Pb2RuO4 (I4/mmm) by DFT-PBE -> ΔE_f -1.0 eV atom⁻¹
ordered In0.5Ga0.5S (R3m) by MACE-MPA-0+D3(BJ) (machine-learned potential) -> ΔE_f -0.6 eV atom⁻¹
ordered W0.75Mo0.25S3 (P4mm) by DFT-PBEsol -> ΔE_f 0.0 eV atom⁻¹
AlB6As7 (Fmm2) by PBE+D3(BJ) -> ΔE_f 0.5 eV atom⁻¹
Ga6As2PSb3 (P31m) by DFT-r2SCAN -> ΔE_f -0.3 eV atom⁻¹
AlY3Sc2N6 (P2/m) by vdW-DF (remark: doubtful: it includes the strain energy of another functional's geometry) -> ΔE_f -1.9 eV atom⁻¹
PtHfS4 (C2/m) by DFT-r2SCAN (remark: doubtful: it includes the strain energy of another functional's geometry) -> ΔE_f -1.1 eV atom⁻¹
ordered Zr0.8Hf0.2O2 (R-3m) by DFT-PBEsol -> ΔE_f -3.5 eV atom⁻¹
ReW7 (P-4m2) by PBEsol+SOC (remark: doubtful: it includes the strain energy of another functional's geometry) -> ΔE_f 0.1 eV atom⁻¹
SnTi2Ba3O9 (Cmmm) by MACE-MPA-0 (machine-learned potential) -> ΔE_f -2.9 eV atom⁻¹
RuTiSr2O6 (P4/mmm) by DFT-PBE -> ΔE_f -2.5 eV atom⁻¹
Y2GeSiO7 (Cm) by DFT-r2SCAN (remark: doubtful: it includes the strain energy of another functional's geometry) -> ΔE_f -3.2 eV atom⁻¹
Hf3TiS8 (P-4m2) by DFT-PBE -> ΔE_f -1.2 eV atom⁻¹
AuInO (Cmme) by DFT-PBE (remark: doubtful) -> ΔE_f -0.3 eV atom⁻¹
ordered AlSe0.75S0.25 (P3m1) by PBE+D3(BJ) -> ΔE_f -0.7 eV atom⁻¹
MoTi2ZrSi8 (C222) by DFT-r2SCAN (remark: doubtful: it includes the strain energy of another functional's geometry) -> ΔE_f -0.5 eV atom⁻¹